Simulation summary

Calculations on the dissociation step *CNC(CH2)NC → *CH2CNC + *CN on the (0001) facet of Ru with r2SCAN+rVV10//rev-vdW-DF2 (remark: the same calculation in rev-vdW-DF2 missed its lab check) yield a transition-state energy relative to the adsorbed reactant of 1.14 eV.
With r2SCAN+rVV10//rev-vdW-DF2, we obtain for the reaction CH3CH2CH2* → CH3CH2CH* + H* on Mo(321) (remark: the same calculation in rev-vdW-DF2 missed its lab check) a transition-state energy relative to the adsorbed reactant of 0.70 eV.